First-principles data

crystal & space group & system & functional & remark & result & measured \\
\hline
Al$_{3}$InP$_{4}$ & P$\bar{4}$3m & under biaxial strain of -0.5% in the (001) plane & GGA-PBEsol & - & mean electron mass 0.47 electron masses & - \\
AuZn$_{2}$Ga$_{2}$ & Ccc2 & - & GGA-PBE & - & energy of formation -0.06 eV per atom & - \\
Sc$_{3}$InGa$_{2}$N$_{6}$ & P3m1 & - & r²SCAN & - & energy of formation -1.11 eV per atom & - \\
KNi2Hg9 & P6/mmm & - & MACE-MPA-0 (machine-learned potential) & - & elastic constant C44 9.71 GPa & - \\
NbWS$_{4}$ & - & two-dimensional crystal, constrained to the NbWSe$_{4}$ lattice & r²SCAN & - & work function 6.11 eV & - \\
Mn$_{2}$BiBr & R3m & - & rev-vdW-DF2 & - & density 7.365 g/cm³; mean distance to the nearest neighbour 2.544 Å; lattice constant a 3.671 Å; lattice constant c 23.11 Å; mean distance from the Bi site to its 3 nearest neighbours 2.778 Å & - \\
thenardite (Na$_{2}$SO$_{4}$) & Fddd & under biaxial strain of +1.5% in the (001) plane & rSCAN & doubtful & hole mass (harmonic mean over directions) 4.803 m_e & - \\
VMoO$_{5}$ & Amm2 & - & LAK & doubtful: it includes the strain energy of another functional's geometry & energy of formation -2.33 eV per atom & - \\
HfS$_{2}$ & - & two-dimensional crystal, +1% uniaxial strain along the shortest lattice vector & GGA-PBE & - & energy relative to the unstrained cell 0.911 meV/atom; uniaxial stress, positive in tension 0.751 N/m & - \\
Ni$_{2}$Co$_{21}$B$_{6}$ & Fm$\bar{3}$m & - & MACE-MPA-0 (machine-learned potential) & - & energy of formation -0.13 eV per atom & - \\
Ru$_{2}$Si & P6$_{3}$/mmc & at 3 GPa & GGA-PBE & - & lattice constant a 4.168 Å; lattice constant c 5.293 Å; density 9.604 g/cm³; mean distance to the nearest neighbour 2.486 Å; mean distance from the Ru site to its first shell of neighbours 2.689 Å & Ru2Si (Pnma) at ambient pressure: density 9.749 g/cm³ (X-ray) \\
PbSi$_{5}$Ge$_{6}$ & P3m1 & +1.5% uniaxial strain parallel to [0001] & AM05 & - & density of states within about 0.4 eV of the Fermi level 0.133 states/eV per atom & - \\